Q: What does HSEsol give for hexagonal SrPd2Ga(10-10) surface [P6_3/mmc] (7.5 Å film)?
A: The calculated E_gap is 0.00 eV.

Task: estimate the DFT (PBEsol) result for the Er(Y) defect in tetragonal Y2BiO2 [I4/mmm] (1 in 10) (remark: doubtful).
Answer: average DOS within approximately ±0.4 eV of the Fermi level 0.350 states/eV per atom

Task: estimate the HSE06 hybrid DFT result for a neutral Ru vacancy (next to 2 Co, 4 Mo, 4 Rh and 2 Ru) in MoRuRhCo [Pm] (32-atom cell).
Answer: average DOS within approximately ±0.4 eV of the Fermi level 0.525 states/eV per atom

Q: What does r2SCAN meta-GGA give for tetragonal Sc5RuAl4 [P4/mmm]?
A: The a is 3.332 angstrom, the lattice parameter c is 16.78 angstrom, the D_calc is 3.866 g cm⁻³, the mean nearest-neighbor separation is 2.880 angstrom and the shortest nearest-neighbor distance is 2.791 angstrom.

Q: What does r2SCAN+D3(BJ) give for monoclinic TaMo3ReS10 [Cm]?
A: The mean interlayer d-spacing is 6.152 angstrom.

Task: estimate the OFR2 result for the Y(Lu) defect in hexagonal LuCo3B2 [P6/mmm] (1 in 6).
Answer: average DOS within approximately ±0.4 eV of the Fermi level 0.598 states/eV per atom

Q: What does MS0 give for hexagonal CmCl3 [P6_3/m]?
A: The highest spin moment of any atom is 6.619 Bohr magnetons.

Q: What does PET-OMat-S (machine-learned potential) give for lapieite (CuNiSbS3)?
A: The enthalpy of formation is -0.31 eV per atom.

Task: estimate the DFT (PBEsol) result for the neutral V(C) defect (site 3 of 6) in trigonal ZrTaC2 [P3m1] (36-atom cell, from the pure elements).
Answer: ΔEf 0.50 eV

Task: estimate the DFT (PBEsol) result for monoclinic CoCu3 [C2/m].
Answer: min. optical phonon freq. at Γ (imag. as negative) 124.5 1/cm

Task: estimate the r2SCAN+rVV10 result for the neutral V(Sc) defect (site 2 of 6) in orthorhombic YSc6GaN8 [Pmm2] (32-atom cell, from the pure elements).
Answer: ΔEf 10.18 eV

Task: estimate the BEEF-vdW result for the Pb(In) defect (site 2 of 3) in orthorhombic Ba2Pd3AgIn4 [C222] (1 in 12).
Answer: energy of substitution 0.23 eV

Task: estimate the HSE06 hybrid DFT result for the Ni(Pt) defect in cubic LaPt4Zn [F-43m] (1 in 16).
Answer: average DOS within approximately ±0.4 eV of the Fermi level 0.307 states/eV per atom

Q: What does HSE06 hybrid DFT give for monoclinic TiPt2Zn2(001) surface [C2/m] (13.3 Å film)?
A: The calculated E_gap is 0.00 eV.

Task: estimate the GW (G₀W₀@r2SCAN) result for the (110) surface of In2SbBi [I-42d] (7.0 Å film).
Answer: calculated direct band gap 1.032 eV

Q: What does DFT (PBEsol) give for the (100) surface of HgS [Pmmn] (4.2 Å film)?
A: The CBM depth below vacuum is 4.26 eV.

Task: estimate the DFT (PBEsol) result for the neutral Mn(Fe) defect (site 2 of 5) in monoclinic MnFe8Pt2Pd [Pm] (24-atom cell, from the pure elements) (remark: not the ground state).
Answer: ΔEf 0.28 eV

Task: estimate the HSE06 hybrid DFT result for orthorhombic MnB4(010) surface [Pnnm] (8.0 Å film).
Answer: calculated E_gap 0.00 eV

Task: estimate the r2SCAN+D3(BJ) result for Ga2Te2S3 [C2/m].
Answer: bulk modulus 23 GPa

Q: What does HSE06 hybrid DFT give for the Si(In) defect (8-fold site) in monoclinic Ca3Zn8In3 [C2/m] (1 in 6)?
A: The energy of substitution is 0.61 eV.

Q: What does DFT (PBEsol) give for the Zn(Al) defect in low-cristobalite AlPO4 [C222_1] (1 in 4)?
A: The energy of substitution is 6.46 eV.

Task: estimate the HSE06 hybrid DFT result for the neutral O(i) defect in monoclinic NbTi3O8 [C2/m] (36-atom cell).
Answer: average DOS within approximately ±0.4 eV of the Fermi level 0.176 states/eV per atom

Q: What does r2SCAN meta-GGA give for the neutral P(Ge) defect in hexagonal Ti4GeC2P [P-6m2] (32-atom cell)?
A: The avg. 1NN radial relaxation around the defect (+ outward, − inward) is -0.049 angstrom and the max. displacement of host atoms is 0.053 angstrom.

Task: estimate the rev-vdW-DF2 result for SeO2 [Pmc21] (remark: doubtful: it relaxed to a cell whose proportions differ from the given one's by over 8%).
Answer: median energy of optical transitions 6.246 eV